DFT results

formula  symmetry  theory  net spin moment [Bohr magnetons per atom]
KZnSb  P-6m2  r2SCAN+rVV10  0.00
aluminum tantalate (AlTaO4)  Cmmm  r2SCAN+rVV10  0.00
IrTi  P4/mmm  r2SCAN  0.00
Nb2TeSe2O12  C2  HSE06+D3  0.00
SnNi2Co2Y4  Immm  r2SCAN  0.00
Pa3O4N2Br  R-3m  PBE  0.00
BaAlGe  P-6m2  r2SCAN+rVV10  0.00
NbO(PO4)  P4/n  r2SCAN  0.00